formula & space group & system & theory & remark & result & expt. \\
\hline
RbPbRhF6 & F-43m & - & GLLB-SC & doubtful: the differences between the cells may be largely numerical noise or rounding & mean electron mass 2.00 electron masses & - \\
rock-salt CsCl & Fm-3m & - & HSE06@PBE & - & calculated band gap 6.27 eV & CsCl (Pm-3m): band gap = 8.3 eV \\
Ca$_2$CO$_4$ & Pnma & - & HSE06 & - & calculated smallest direct gap 5.609 eV & - \\
Rb$_2$SrSn$_2$Te$_4$ & C2/m & - & LAK & - & calculated smallest direct gap 0.884 eV & - \\
MgMnSe$_2$ & P$\bar{4}$m2 & -1% biaxial strain parallel to (001) & mTASK & doubtful: the cells may be in different spin or electronic states, so their differences needn't come from the stated change & mean electron mass 0.22 electron masses & - \\
thallium fluoride & Pbcm & - & HSE06 & - & calculated smallest direct gap 3.861 eV & - \\
β-copper pyroarsenate & - & - & r²SCAN & - & net moment 0.18 μB per atom & - \\
Mn$_2$CoAl & F$\bar{4}$3m & -1.5% biaxial strain parallel to (110) & N12 & doubtful & largest spin moment on one atom 2.053 μB; energy relative to the unstrained cell 7.445 meV/atom; mean in-plane stress, positive in tension -7.167 GPa & - \\
ScNiO3 & R-3c & - & HSE06 & - & density of states within about 0.2 eV of the Fermi level 0.085 states/eV per atom; spin polarisation near the Fermi level 100 %; largest spin moment on one atom 1.128 μB & - \\
CaLi4As2 & R-3m & - & SevenNet-0 (machine-learned potential) & - & shear modulus (Hill average) 25.51 GPa; Young's modulus (Hill average) 63.54 GPa; elastic constant C11 89.04 GPa; elastic constant C12 31.47 GPa; elastic constant C13 18.69 GPa; elastic constant C33 65.81 GPa & - \\
4H-silicon carbide & P6$_3$mc & initial space group P63mc, form 1 & r²SCAN & - & energy relative to the R3m structure -0.49 meV/atom & - \\
Ta$_2$TiSi$_2$C$_5$ & P3m1 & P3m1 ordering, 40% unlike pairs & PET-OMAD-S (machine-learned potential) & - & energy relative to the P3m1 order with 20% unlike pairs 60.49 meV/atom & - \\
Mg3La3CoPd2 & P-62m & - & PET-OMat-S (machine-learned potential) & - & energy of formation -0.45 eV per atom & - \\
Mg$_2$FePtO$_6$ & R$\bar{3}$ & - & r²SCAN & - & volume 10.4 Å³ per atom & - \\
YCoZn$_4$ & F$\bar{4}$3m & - & PBEsol & - & onset of strong absorption (10 per μm) 0.904 eV; reflectance at 589 nm 64.18 %; refractive index at 589 nm 4.718; extinction coefficient at 589 nm 4.471; refractive index at 193 nm 1.380; extinction coefficient at 193 nm 1.872 & - \\
TaPd$_7$ & Fm$\bar{3}$m & - & rSCAN & doubtful: it includes the strain energy of another functional's geometry & energy of formation -0.26 eV per atom & - \\
Kr & Fm-3m & at 1 GPa & LDA+SOC & - & mean electron mass 0.43 electron masses & Kr (solid, Fm-3m) at ambient pressure: electron mass = 0.5 m_e (from Wannier series of methyl iodide impurity, impurity absorption spectra) \\
Bi$_4$As$_2$Te$_3$ & P$\bar{3}$m1 & - & r2SCAN+D3(BJ) & - & energy of formation -0.14 eV per atom & - \\
strontium selenide & Pm$\bar{3}$m & using the BaSe cell parameters & DD-RSH-CAM & - & calculated smallest direct gap 2.500 eV & unstrained SrSe (NaCl structure, Fm-3m): smallest direct gap = 4.47 eV (2 K, at X) \\
SbAs$_5$S$_3$Se$_6$ & Cm & +3% [100] uniaxial strain, lateral dimensions fixed & HSE06+D3(BJ) & - & calculated smallest direct gap 1.040 eV & - \\
UAgSb$_2$ & P4/nmm & - & HSE06 & - & net moment 0.70 μB per atom & - \\
CsCuC$_2$ & P4/mmm & using the RbCuC$_2$ cell parameters & r2SCAN+D3(BJ) & - & hole mass (harmonic mean over directions) 0.663 m_e & - \\
Pd$_3$Cu$_2$ & R$\bar{3}$m & using the Ni$_3$Cu$_2$ cell parameters & HSE06 & - & calculated band gap 0.00 eV & - \\
V$_2$SnPt$_2$Te$_{10}$ & Cm & - & HSE06+D3(BJ) & - & calculated band gap 0.00 eV & - \\